Q: What does r2SCAN give for Sc2MgPd4Ga [P4/mmm, No. 123] (remark: metallic, and in good metals electrons carry most of the heat)?
A: The bulk over shear modulus is 3.64, the longitudinal sound speed is 4.70 km/s, the transverse sound speed is 2.11 km/s, the mean sound speed is 2.38 km/s, the Debye temperature is 279 K and the minimum lattice thermal conductivity is 0.77 W/(m K).

Q: What does r2SCAN give for KNa3Au2P2 [Pm]?
A: The energy above hull is 28 meV/atom, the cohesive energy is 2.76 eV/atom, the density is 5.04 g/cm³ and the formation energy with spin-orbit coupling is -0.553 eV/atom.

Task: estimate the r2SCAN result for Zr2RhGa8 [P4/mmm, No. 123].
Answer: permittivity at 633 nm (ε1) -0.87 and permittivity at 633 nm (ε2) 22

Q: What does r2SCAN give for Pd7In [Fm-3m, No. 225]?
A: The energy of formation is -0.25 eV per atom.

Q: What does r2SCAN give for Y3CoGa5 [P-62m, No. 189]?
A: The electrons per atom (filled shells, Y 4d) is 2.1, the band centre from the Fermi level (filled shells, Y 4d) is -2.09 eV, the electrons per atom (filled shells, Co 3d) is 8.0, the band centre from the Fermi level (filled shells, Co 3d) is -1.14 eV, the electrons per atom (filled shells, Ga 4s) is 1.0 and the band centre from the Fermi level (filled shells, Ga 4s) is -6.48 eV.

Q: What does r2SCAN+rVV10 give for ReTcS4 [P-1]?
A: The electron mass within layers is 0.93 m_e, the electron density of states mass is 1.9 m_e, the effective density of conduction states at 300 K is 6.5e+19 per cm³, the distance to the next conduction band is 0.45 eV, the hole mass is 1.2 m_e and the hole mass within layers is 1.4 m_e.

Task: estimate the r2SCAN+U result for Ag2ZnFeF7 [Imma].
Answer: shear modulus 27.4 GPa, Young's modulus 74.0 GPa, Poisson ratio 0.35, density 5.31 g/cm³, hydrostatic bulk modulus 81.4 GPa and universal anisotropy index 0.23

Q: What does r2SCAN+rVV10 shifted to the HSE06 gap give for C14H9Cl2N3O3S [P-1, No. 2]?
A: The computed onset above band gap is 0.05 eV, the onset of direct absorption at 10 per μm is 2.96 eV, the direct absorption at 589 nm is 0.00 per μm and the efficiency of an ideal solar cell 0.5 μm thick by direct absorption is 10.3 %.

Q: What does r2SCAN give for copper germanium sulfide [Imm2, No. 44]?
A: The band centre from the Fermi level (filled shells, S 3p) is -4.71 eV.

Task: estimate the r2SCAN result for Pd4Pt4Zn [I4/mmm].
Answer: states at the Fermi level 1.12 per eV per atom

Task: estimate the r2SCAN result for Mg2Rh3Sb [Cmmm, No. 65].
Answer: energy of formation -0.58 eV per atom

Q: What does HSE06 give for CrSeI [Cmcm]?
A: The computed band gap is 0.92 eV.